DFT results

Q: What does DFT-PBE give for Cu2CoSnS4 (C2)?
A: The formation energy is -0.32 eV/atom.

Task: estimate the DFT-PBE result for HgZn2SeTe2 (I-4m2).
Answer: formation energy -0.40 eV/atom